Relaxed structures from a DFT study of these cases:
- an O vacancy with added 2 Cl near the interface of SiO2 on Si(001) (model 2)
- an O vacancy near the interface of SiO2 on Si(001) (model 2)

They can include metastable forms and reference structures, such as a clean host or a free molecule. Learned potentials proposed many of the starting structures, and made any amorphous part.

A periodic cell (Cl2H6O83Si167, charge -1, net moment 1 μB), relaxed in HSE06:
258
Lattice="12.1738 0 0 0 12.1738 0 0.0833 -0.0539 29.9199" pbc="T T T"
H 12.101 8.172 0.076
Si 9.059 6.945 0.224
Si 7.032 10.745 0.554
Si 4.119 5.246 0.694
O 7.842 7.922 0.685
Si 0.941 0.401 0.828
O 8.609 5.568 0.94
Si 10.061 3.007 1.1
O 3.884 6.794 1.089
Si 11.15 7.749 1.116
H 3.528 1.226 1.153
Si 4.915 1.752 1.244
Si 0.022 4.097 1.244
O 2.049 11.421 1.167
Si 10.916 11.635 1.273
O 2.988 9.095 1.903
Si 7.315 8.84 1.956
Si 6.153 0.047 2.228
Si 8.74 4.587 2.245
Si 1.135 2.33 2.305
Si 4.744 3.751 2.389
Si 3.545 7.65 2.437
Si 9.926 1.145 2.487
Si 12.05 6.067 2.486
Si 10.993 9.651 2.485
Si 2.517 10.558 2.473
Si 6.745 4.269 3.547
Si 5.591 8.004 3.523
Si 7.934 0.66 3.644
Si 9.03 9.188 3.633
Si 4.357 11.491 3.627
Si 2.958 2.998 3.689
Si 1.796 6.674 3.718
Si 10.271 5.455 3.836
Si 0.638 10.216 3.841
Si 11.649 1.808 3.88
Si 6.134 6.124 4.903
Si 3.68 1.159 4.983
Si 7.311 2.475 4.999
Si 4.941 9.713 5.031
Si 8.489 10.994 5.025
Si 2.391 4.832 5.058
Si 9.637 7.348 5.053
Si 0.049 12.102 5.134
Si 10.973 3.649 5.164
Si 1.222 8.424 5.182
Si 4.294 5.476 6.309
Si 1.895 0.558 6.422
Si 5.489 1.827 6.354
Si 9.114 3.029 6.432
Si 7.857 6.699 6.411
Si 11.499 7.882 6.44
Si 3.104 9.089 6.412
Si 6.706 10.359 6.415
Si 10.335 11.536 6.403
Si 0.617 4.265 6.491
Si 6.097 0.013 7.743
Si 4.885 3.658 7.716
Si 3.682 7.264 7.748
Si 9.743 1.188 7.761
Si 1.25 2.393 7.774
Si 8.503 4.869 7.767
Si 12.141 6.082 7.822
Si 7.28 8.526 7.77
Si 10.929 9.726 7.778
Si 2.482 10.915 7.778
Si 7.929 0.576 9.107
Si 11.584 1.776 9.12
Si 3.069 3.04 9.111
Si 6.691 4.242 9.125
Si 1.833 6.709 9.12
Si 5.469 7.908 9.13
Si 9.107 9.112 9.126
Si 0.609 10.334 9.104
Si 4.293 11.571 9.12
Si 10.318 5.455 9.16
Si 3.673 1.211 10.484
Si 7.308 2.382 10.457
Si 10.945 3.595 10.469
Si 2.438 4.869 10.459
Si 6.103 6.09 10.475
Si 9.721 7.309 10.493
Si 1.201 8.534 10.486
Si 4.879 9.752 10.48
Si 8.529 10.938 10.487
Si 12.191 12.131 10.508
Si 5.506 1.781 11.845
Si 9.125 2.949 11.822
Si 0.596 4.257 11.795
Si 4.276 5.473 11.808
Si 3.021 9.204 11.812
Si 6.707 10.345 11.841
Si 1.855 0.595 11.858
Si 7.909 6.713 11.856
Si 11.535 7.933 11.857
Si 10.364 11.486 11.868
Si 8.517 4.813 13.102
Si 12.082 6.061 13.146
Si 3.627 7.35 13.074
Si 9.736 1.12 13.207
Si 1.242 2.456 13.15
Si 4.937 3.641 13.153
Si 7.36 8.578 13.223
Si 6.052 12.118 13.246
Si 10.959 9.705 13.328
Si 2.444 10.969 13.296
Si 1.771 6.751 14.354
Si 5.434 7.99 14.413
Si 11.601 1.814 14.48
Si 3.103 3.05 14.47
Si 6.756 4.262 14.529
Si 10.264 5.393 14.517
Si 7.894 0.494 14.58
Si 9.158 9.034 14.735
Si 0.625 10.372 14.695
Si 4.268 11.523 14.716
Si 2.565 4.999 15.626
Si 6.238 6.251 15.711
Si 7.434 2.417 15.841
Si 3.667 1.297 15.942
Si 10.91 3.569 15.86
Si 1.227 8.419 15.915
Si 12.202 0.131 15.983
Si 9.359 6.922 16.039
Si 4.86 9.592 16.068
Si 8.514 10.915 16.086
O 7.65 6.984 16.183
Si 0.772 4.113 16.763
Si 4.184 6.063 16.996
Si 11.448 7.647 17.027
Si 10.151 0.139 17.178
Si 5.573 2.019 17.154
Si 9.34 2.444 17.259
Si 3.229 8.263 17.259
Si 1.849 0.806 17.368
Si 6.742 10.014 17.486
Cl 9.267 5.5 17.752
O 5.324 3.404 17.971
O 10.987 8.847 18.053
H 2.264 11.755 18.11
O 6.006 0.941 18.281
Cl 0.226 6.347 18.438
Si 1.538 2.882 18.515
Si 4.274 4.424 18.656
O 9.015 2.88 18.824
O 3.03 8.574 18.869
O 2.938 3.569 19.019
Si 6.093 11.679 18.992
Si 7.237 8.466 19.291
O 6.298 7.13 19.411
O 8.807 8.014 19.405
Si 10.543 11.75 19.399
Si 10.187 8.845 19.452
O 9.767 10.365 19.696
O 4.637 11.407 19.663
O 0.501 2.95 19.768
O 12.126 11.745 19.82
O 4.902 4.965 20.048
O 7.212 11.792 20.163
Si 8.906 3.112 20.42
O 9.772 0.488 20.49
Si 3.016 8.354 20.472
H 6.916 9.253 20.507
Si 5.443 6.388 20.584
O 11.175 8.479 20.645
O 2.389 0.058 20.804
O 4.17 7.322 20.948
O 8.215 4.481 20.969
O 1.576 7.856 20.99
Si 3.715 11.3 20.972
Si 0.805 -0.023 21.146
Si 8.256 0.427 21.079
O 7.915 2.002 21.073
O 10.388 3.078 21.063
Si 11.965 2.808 21.204
O 3.28 9.77 21.189
Si 0.095 7.852 21.619
O 0.221 1.349 21.754
O 11.78 6.334 21.808
O 6.362 6.061 21.884
O 0.289 3.857 22.319
Si 7.338 4.826 22.294
O 0.655 11.02 22.264
O 4.591 11.73 22.253
H 8.221 12.037 22.43
O 6.479 3.546 22.807
Si 12.072 5.272 22.965
O 12.217 8.655 23.04
Si 12.221 10.206 23.493
O 8.278 5.229 23.564
Si 4.619 0.021 23.788
O 4.967 1.59 23.779
O 1.167 5.822 23.78
O 10.722 10.76 23.783
O 10.847 5.261 24.004
Si 6.092 2.684 24.112
O 3.165 11.905 24.434
Si 9.445 4.797 24.603
O 5.737 11.415 24.643
O 7.342 1.894 24.794
O 9.563 3.188 24.766
O 0.992 10.433 24.799
O 8.225 10.618 24.798
O 5.617 6.348 24.987
O 6.322 8.885 24.971
Si 9.741 11.1 25.022
O 3.242 5.228 25.079
O 9.652 0.541 25.219
O 5.466 3.724 25.171
Si 1.659 5.415 25.241
Si 8.83 1.924 25.439
Si 6.739 10.394 25.364
Si 4.75 5.102 25.548
Si 2.376 10.955 25.464
O 0.99 3.986 25.653
Si 6.051 7.607 25.901
O 3.304 9.702 25.894
O 9.206 5.485 26.061
O 10.343 10.197 26.219
O 1.282 6.625 26.25
O 2.893 2.41 26.633
O 7.383 7.256 26.742
Si 1.372 2.915 26.812
O 2.093 11.737 26.845
O 0.435 1.571 26.861
O 4.858 7.919 26.944
O 8.748 2.204 27.027
O 6.676 10.546 26.994
H 3.627 2.69 27.186
O 4.745 5.182 27.163
Si 8.288 6.033 27.277
Si 3.733 9.008 27.298
O 12.028 8.52 27.529
Si 1.099 7.446 27.63
Si 11.127 9.885 27.584
Si 0.894 0.23 27.683
O 7.317 4.824 27.771
O 11.99 11.222 27.887
O 2.434 8.311 27.957
O 5.44 2.929 28.113
O 1.142 3.714 28.18
Si 5.789 4.517 28.183
O 5.511 0.299 28.284
O 4.424 10.066 28.322
Si 5.84 10.874 28.369
O 9.283 0.158 28.526
Si 8.87 1.721 28.548
O 9.153 6.591 28.534
O 0.933 6.299 28.778
O 9.991 9.793 28.757
Si 5.863 1.677 29.063
O 1.294 0.719 29.177
O 7.455 1.82 29.315
Si 1.316 4.803 29.336
O 9.867 2.654 29.408
O 5.506 5.122 29.643
Si 9.394 11.093 29.6
O 2.886 4.732 29.787

A periodic cell (Cl2H6O83Si167, charge -2), relaxed in HSE06:
258
Lattice="12.1738 0 0 0 12.1738 0 0.0833 -0.0539 29.9199" pbc="T T T"
H 12.088 8.194 0.07
Si 9.043 6.956 0.201
Si 7.02 10.76 0.551
Si 4.101 5.259 0.678
O 7.829 7.935 0.668
Si 0.925 0.421 0.827
O 8.597 5.579 0.921
H 3.514 1.243 1.146
Si 10.045 3.024 1.107
O 3.862 6.806 1.075
Si 11.132 7.765 1.102
Si 4.901 1.769 1.237
Si 0.004 4.112 1.249
O 2.032 11.438 1.159
Si 10.901 11.656 1.272
Si 7.302 8.85 1.945
O 2.971 9.111 1.891
Si 6.137 0.062 2.223
Si 8.723 4.61 2.238
Si 1.119 2.346 2.306
Si 4.729 3.769 2.379
Si 3.527 7.664 2.424
Si 9.909 1.162 2.49
Si 12.031 6.087 2.48
Si 10.974 9.666 2.475
Si 2.499 10.573 2.464
Si 6.728 4.289 3.54
Si 5.573 8.018 3.511
Si 7.915 0.677 3.642
Si 9.012 9.204 3.625
Si 4.34 11.507 3.619
Si 2.944 3.017 3.683
Si 1.779 6.693 3.71
Si 10.252 5.477 3.83
Si 0.62 10.232 3.832
Si 11.633 1.826 3.881
Si 6.114 6.141 4.898
Si 3.664 1.175 4.976
Si 7.293 2.494 4.993
Si 2.373 4.85 5.05
Si 9.618 7.368 5.048
Si 4.924 9.728 5.02
Si 8.472 11.009 5.019
Si 0.031 12.117 5.13
Si 10.954 3.67 5.159
Si 1.204 8.443 5.173
Si 5.471 1.844 6.349
Si 4.273 5.491 6.304
Si 1.879 0.573 6.415
Si 9.096 3.048 6.426
Si 7.838 6.719 6.406
Si 11.481 7.902 6.433
Si 3.087 9.107 6.403
Si 6.687 10.374 6.405
Si 10.315 11.556 6.401
Si 0.6 4.283 6.484
Si 6.079 0.026 7.734
Si 4.86 3.671 7.713
Si 3.661 7.282 7.739
Si 9.722 1.209 7.761
Si 1.232 2.408 7.765
Si 8.482 4.887 7.761
Si 12.122 6.102 7.812
Si 7.262 8.546 7.766
Si 10.912 9.745 7.773
Si 2.466 10.931 7.773
Si 7.904 0.594 9.105
Si 11.569 1.792 9.116
Si 3.044 3.049 9.112
Si 6.667 4.262 9.116
Si 10.3 5.474 9.148
Si 1.813 6.729 9.112
Si 5.446 7.928 9.121
Si 9.09 9.134 9.122
Si 0.593 10.348 9.1
Si 4.278 11.587 9.116
Si 2.414 4.887 10.448
Si 3.646 1.215 10.489
Si 7.266 2.4 10.451
Si 10.93 3.616 10.457
Si 6.081 6.112 10.463
Si 9.705 7.327 10.482
Si 1.184 8.55 10.486
Si 4.861 9.769 10.476
Si 8.517 10.962 10.488
Si 12.176 12.144 10.504
Si 9.099 2.963 11.789
Si 0.576 4.283 11.793
Si 4.249 5.502 11.794
Si 7.89 6.737 11.838
Si 3.005 9.225 11.814
Si 6.691 10.366 11.833
Si 1.834 0.584 11.871
Si 5.464 1.811 11.858
Si 11.517 7.941 11.853
Si 10.358 11.501 11.873
Si 1.231 2.47 13.127
Si 8.49 4.823 13.06
Si 3.611 7.371 13.069
Si 9.717 1.151 13.189
Si 4.885 3.687 13.164
Si 12.065 6.08 13.161
Si 7.359 8.601 13.213
Si 6.02 12.135 13.236
Si 10.951 9.708 13.33
Si 2.409 10.953 13.333
Si 11.589 1.832 14.446
Si 1.766 6.784 14.364
Si 5.433 8.01 14.387
Si 7.877 0.496 14.55
Si 3.054 3.098 14.485
Si 6.74 4.285 14.498
Si 10.225 5.361 14.492
Si 9.161 9.03 14.734
Si 4.245 11.546 14.724
Si 0.6 10.3 14.755
Si 2.467 5.033 15.68
Si 6.239 6.27 15.686
Si 7.42 2.427 15.787
Si 12.162 0.123 15.917
Si 3.646 1.344 15.933
Si 10.982 3.592 15.857
Si 9.367 6.925 16.017
Si 1.157 8.329 16.038
Si 4.827 9.593 16.045
Si 8.499 10.921 16.066
O 7.659 6.993 16.172
Si 0.51 4.785 17.005
Si 4.191 6.093 16.954
Si 10.115 0.198 17.115
Si 5.579 2.066 17.135
Si 11.576 6.984 17.069
Si 9.336 2.474 17.176
Si 1.715 1.046 17.25
Si 3.223 8.272 17.288
Si 6.713 10.011 17.449
Cl 9.181 5.404 17.761
O 5.45 3.479 17.917
H 2.118 0.003 18.228
O 6.009 0.963 18.245
Si 1.472 3.175 18.404
Si 4.292 4.448 18.556
O 11.337 7.45 18.631
O 3.061 3.392 18.728
O 10.66 9.958 18.695
O 8.983 2.744 18.776
O 3.138 8.743 18.872
Si 6.03 11.685 18.925
Cl 1.901 6.042 19.098
Si 10.719 11.504 19.178
Si 7.263 8.495 19.286
O 6.357 7.132 19.421
O 8.862 8.174 19.389
Si 10.439 8.524 19.397
O 4.576 11.466 19.606
O 0.718 2.997 19.83
O 12.202 11.845 19.775
O 4.888 4.955 19.982
O 7.111 11.71 20.127
Si 8.987 2.933 20.371
O 9.718 11.731 20.44
Si 5.438 6.364 20.535
Si 3.036 8.372 20.455
H 6.918 9.257 20.507
O 2.415 0.028 20.867
O 10.505 2.965 20.889
O 4.185 7.314 20.938
O 11.045 8.685 20.886
Si 8.309 0.065 21.044
O 8.23 4.248 20.957
O 1.54 8.141 21.044
Si 3.756 11.293 20.972
Si 0.827 -0.006 21.146
O 8.269 1.676 21.087
Si 12.07 2.826 21.182
O 3.437 9.75 21.226
Si 0.084 7.987 21.692
O 0.288 1.376 21.782
O 6.381 5.948 21.809
O 11.821 6.438 21.796
Si 7.33 4.702 22.225
O 0.597 11.025 22.247
O 4.651 11.775 22.236
O 0.234 3.911 22.321
H 8.153 11.721 22.403
O 6.474 3.416 22.735
Si 12.05 5.345 22.934
O 12.225 8.686 23.173
O 8.234 5.137 23.517
Si 12.197 10.26 23.52
Si 4.62 0.022 23.778
O 1.133 5.856 23.794
O 10.696 10.811 23.796
O 4.933 1.594 23.852
O 10.795 5.325 23.947
Si 6.091 2.667 24.104
O 3.161 11.89 24.406
Si 9.422 4.799 24.562
O 5.725 11.426 24.662
O 7.346 1.909 24.811
O 9.591 3.198 24.772
O 0.949 10.539 24.832
O 8.213 10.637 24.828
O 5.568 6.39 24.963
O 6.307 8.904 24.976
Si 9.728 11.123 25.041
O 5.502 3.775 25.116
O 3.22 5.203 25.057
Si 1.642 5.423 25.235
O 9.646 0.559 25.26
Si 8.835 1.949 25.448
Si 6.726 10.409 25.377
Si 4.736 5.118 25.511
Si 2.363 10.993 25.469
O 0.956 4.003 25.653
Si 6.017 7.626 25.895
O 3.257 9.715 25.907
O 9.161 5.502 26.015
O 10.333 10.208 26.229
O 1.298 6.627 26.266
O 2.872 2.449 26.628
O 7.344 7.258 26.738
Si 1.346 2.936 26.809
O 0.419 1.585 26.859
O 4.831 7.94 26.945
O 2.12 11.789 26.854
O 8.746 2.244 27.036
O 6.662 10.549 27.009
O 4.737 5.188 27.129
H 3.6 2.713 27.195
Si 8.265 6.039 27.251
Si 3.706 9.026 27.305
O 12.018 8.525 27.527
Si 1.09 7.454 27.637
Si 11.129 9.897 27.584
Si 0.896 0.25 27.68
O 7.304 4.827 27.76
O 12.008 11.226 27.881
O 2.419 8.323 27.981
O 5.423 2.938 28.099
O 1.107 3.727 28.18
Si 5.772 4.528 28.159
O 5.495 0.312 28.284
O 4.402 10.084 28.328
Si 5.821 10.887 28.376
O 9.274 0.179 28.521
Si 8.859 1.742 28.548
O 9.134 6.599 28.509
O 0.91 6.31 28.787
O 9.994 9.814 28.762
Si 5.848 1.692 29.057
O 1.278 0.746 29.178
O 7.44 1.835 29.309
Si 1.293 4.812 29.337
O 9.854 2.671 29.416
O 5.481 5.138 29.617
Si 9.385 11.113 29.596
O 2.866 4.739 29.776

A periodic cell (Cl2H6O83Si167, charge -1, net moment 1 μB), relaxed in HSE06:
258
Lattice="12.1738 0 0 0 12.1738 0 0.0833 -0.0539 29.9199" pbc="T T T"
H 12.082 8.193 0.072
Si 9.037 6.958 0.201
Si 7.017 10.765 0.547
Si 4.098 5.259 0.677
O 7.822 7.936 0.666
Si 0.92 0.423 0.829
O 8.589 5.58 0.918
H 3.511 1.247 1.128
Si 10.043 3.027 1.108
O 3.847 6.804 1.075
Si 11.124 7.766 1.103
Si 4.898 1.773 1.23
O 2.024 11.439 1.16
Si 0.003 4.115 1.252
Si 10.894 11.659 1.27
Si 7.292 8.852 1.94
O 2.96 9.109 1.893
Si 6.129 0.064 2.219
Si 8.714 4.611 2.234
Si 1.112 2.346 2.309
Si 4.721 3.769 2.379
Si 3.516 7.662 2.423
Si 9.898 1.163 2.487
Si 12.021 6.088 2.482
Si 10.963 9.668 2.472
Si 2.49 10.572 2.464
Si 6.72 4.286 3.539
Si 5.564 8.015 3.508
Si 7.904 0.677 3.64
Si 9.001 9.204 3.622
Si 4.331 11.506 3.616
Si 2.937 3.014 3.683
Si 1.769 6.69 3.71
Si 10.24 5.476 3.828
Si 0.609 10.231 3.829
Si 11.621 1.825 3.877
Si 6.101 6.137 4.897
Si 3.653 1.171 4.975
Si 7.281 2.491 4.994
Si 2.361 4.846 5.048
Si 9.603 7.366 5.045
Si 4.912 9.724 5.017
Si 8.458 11.009 5.016
Si 0.017 12.115 5.124
Si 10.94 3.667 5.156
Si 1.19 8.439 5.17
Si 4.259 5.483 6.304
Si 1.862 0.57 6.408
Si 5.458 1.839 6.351
Si 9.084 3.043 6.426
Si 7.824 6.715 6.404
Si 11.466 7.898 6.427
Si 3.073 9.101 6.396
Si 6.674 10.37 6.404
Si 10.302 11.554 6.395
Si 0.586 4.278 6.481
Si 6.066 0.021 7.736
Si 4.842 3.663 7.718
Si 3.643 7.275 7.735
Si 9.711 1.203 7.76
Si 1.214 2.402 7.762
Si 8.469 4.883 7.759
Si 12.105 6.096 7.806
Si 7.246 8.54 7.764
Si 10.894 9.741 7.764
Si 2.444 10.925 7.759
Si 7.897 0.583 9.105
Si 11.557 1.785 9.119
Si 3.021 3.037 9.115
Si 6.654 4.255 9.113
Si 10.288 5.467 9.147
Si 1.792 6.724 9.107
Si 5.427 7.921 9.116
Si 9.076 9.126 9.116
Si 0.573 10.344 9.089
Si 4.252 11.577 9.099
Si 7.261 2.394 10.445
Si 2.387 4.881 10.446
Si 3.619 1.191 10.483
Si 10.917 3.611 10.462
Si 6.065 6.105 10.458
Si 9.691 7.321 10.477
Si 1.155 8.546 10.475
Si 4.83 9.764 10.461
Si 8.501 10.946 10.488
Si 12.158 12.13 10.504
Si 5.451 1.781 11.827
Si 9.088 2.962 11.796
Si 0.556 4.281 11.809
Si 4.228 5.489 11.78
Si 7.875 6.735 11.83
Si 2.971 9.218 11.799
Si 6.661 10.351 11.813
Si 1.812 0.556 11.882
Si 11.498 7.936 11.854
Si 10.346 11.479 11.877
Si 3.58 7.364 13.042
Si 1.215 2.453 13.125
Si 4.868 3.65 13.118
Si 8.484 4.836 13.064
Si 9.699 1.132 13.178
Si 12.036 6.088 13.177
Si 7.335 8.598 13.197
Si 6.01 12.119 13.218
Si 10.922 9.684 13.347
Si 2.385 10.917 13.356
Si 11.57 1.808 14.435
Si 6.706 4.251 14.449
Si 1.763 6.757 14.365
Si 5.399 7.996 14.351
Si 7.862 0.482 14.539
Si 3.065 3.045 14.463
Si 10.188 5.427 14.524
Si 9.113 9.044 14.736
Si 4.248 11.518 14.714
Si 0.562 10.275 14.797
Si 2.474 4.979 15.64
Si 6.115 6.205 15.616
Si 7.406 2.422 15.756
Si 10.875 3.573 15.803
Si 12.151 0.122 15.943
Si 3.663 1.305 15.932
Si 9.168 6.936 16.049
Si 4.907 9.593 16.032
Si 1.294 8.313 16.071
Si 8.499 10.935 16.07
O 7.5 6.914 16.165
Si 0.51 4.533 16.886
Si 4.15 6.066 16.945
Si 10.105 0.199 17.133
Si 5.599 2.031 17.12
Si 9.295 2.457 17.183
Si 1.762 0.948 17.272
Si 3.345 8.318 17.292
Si 6.753 10.009 17.468
Si 0.225 6.769 17.59
Cl 9.227 5.503 17.751
O 5.44 3.426 17.941
O 6.099 0.945 18.213
H 2.157 12.04 18.206
Si 1.498 3.058 18.41
Si 4.329 4.427 18.56
O 11.267 7.4 18.551
O 10.71 9.944 18.659
O 8.955 2.809 18.763
O 3.021 3.496 18.805
O 3.183 8.741 18.891
Si 6.05 11.685 18.933
Cl 1.662 6.207 19.081
Si 10.722 11.484 19.18
Si 7.295 8.496 19.303
O 6.385 7.134 19.427
O 8.894 8.183 19.43
Si 10.468 8.52 19.369
O 4.572 11.551 19.588
O 0.696 2.988 19.814
O 12.198 11.852 19.776
O 4.88 4.987 19.977
O 7.101 11.689 20.159
Si 8.975 2.942 20.366
O 9.708 11.669 20.436
Si 5.464 6.38 20.545
Si 3.111 8.46 20.496
H 6.933 9.256 20.52
O 11.139 8.682 20.827
O 2.407 0.062 20.855
O 10.497 2.982 20.869
O 4.2 7.33 20.933
O 8.213 4.246 20.963
Si 3.781 11.386 20.975
Si 8.317 0.046 21.054
O 8.287 1.657 21.052
O 1.619 8.194 21.079
Si 0.821 0.004 21.151
Si 12.056 2.831 21.18
O 3.528 9.826 21.242
Si 0.144 8.015 21.703
O 0.267 1.382 21.783
O 6.385 5.951 21.819
O 11.901 6.459 21.78
Si 7.328 4.699 22.245
O 0.612 11.03 22.244
O 4.662 11.898 22.227
O 0.239 3.93 22.293
H 8.174 11.732 22.422
O 6.467 3.416 22.743
Si 12.069 5.36 22.932
O 12.235 8.707 23.174
O 8.235 5.138 23.525
Si 12.204 10.283 23.531
Si 4.626 0.064 23.795
O 1.147 5.853 23.802
O 10.702 10.828 23.79
O 4.925 1.634 23.923
O 10.789 5.352 23.908
Si 6.105 2.69 24.136
O 3.168 11.892 24.398
Si 9.436 4.811 24.563
O 5.741 11.441 24.635
O 7.372 1.925 24.809
O 9.619 3.212 24.767
O 0.957 10.559 24.835
O 8.224 10.657 24.83
O 5.551 6.423 24.958
O 6.315 8.924 24.968
Si 9.739 11.137 25.046
O 5.551 3.818 25.14
O 3.23 5.186 25.058
Si 1.654 5.418 25.247
O 9.667 0.574 25.258
Si 6.734 10.427 25.373
Si 8.86 1.964 25.451
Si 4.745 5.142 25.524
Si 2.375 11.005 25.476
O 0.955 4.002 25.652
Si 6.025 7.649 25.893
O 3.263 9.723 25.907
O 9.18 5.513 26.014
O 10.353 10.214 26.221
O 1.314 6.627 26.271
O 2.872 2.462 26.642
O 7.358 7.267 26.718
Si 1.343 2.938 26.816
O 0.42 1.585 26.859
O 2.131 11.802 26.857
O 8.767 2.261 27.035
O 4.851 7.967 26.954
O 6.657 10.57 27.001
O 4.741 5.22 27.139
H 3.595 2.72 27.22
Si 8.273 6.05 27.247
Si 3.712 9.04 27.31
O 12.026 8.526 27.524
Si 1.1 7.458 27.641
Si 11.137 9.899 27.584
Si 0.901 0.255 27.684
O 7.307 4.842 27.755
O 12.021 11.224 27.881
O 2.427 8.329 27.98
O 5.422 2.957 28.096
O 1.09 3.736 28.181
Si 5.776 4.545 28.163
O 5.497 0.33 28.277
O 4.398 10.107 28.328
Si 5.819 10.905 28.373
O 9.269 0.184 28.514
Si 8.865 1.751 28.547
O 9.136 6.609 28.507
O 0.918 6.317 28.792
O 9.995 9.82 28.753
Si 5.851 1.709 29.052
O 1.278 0.753 29.181
O 7.444 1.852 29.3
Si 1.294 4.816 29.34
O 9.862 2.673 29.418
O 5.486 5.147 29.625
Si 9.382 11.118 29.589
O 2.87 4.731 29.768
